Formula	Case	Method	Remark	Electron-impact TICS at 50 eV [Å²]	Electron-impact TICS at 70 eV [Å²]	Electron-impact TICS at 100 eV [Å²]	Electron-impact TICS at 200 eV [Å²]	Electron-impact TICS at 500 eV [Å²]	Electron-impact TICS at 1000 eV [Å²]
gaseous Ta(NtBu)Br	name: bromo(tert-butylimido)tantalum	binary-encounter-Bethe (BEB) theory on G0W0 levels//ωB97X-D3(BJ)	not checked against measurements; a ground state's spin is unsure; spin-contaminated	23.4	24.1	23.0	17.7	10.2	6.13
gaseous Rh(CO)(PH3)	name: carbonyl(phosphine)rhodium	binary-encounter-Bethe (BEB) theory on G0W0 levels//ωB97X-D3(BJ)	not checked against measurements	15.1	15.7	15.2	12.1	7.19	4.38
gaseous Nb(OH)3	name: trihydroxoniobium	binary-encounter-Bethe (BEB) theory on G0W0 levels//ωB97X-D3(BJ)	not checked against measurements; a ground state's spin is unsure	11.8	12.5	12.3	10.0	6.07	3.73
gaseous NiH	name: nickel monohydride	binary-encounter-Bethe (BEB) theory on G0W0 levels//ωB97X-D3(BJ)	not checked against measurements	4.17	4.56	4.75	4.43	3.11	2.06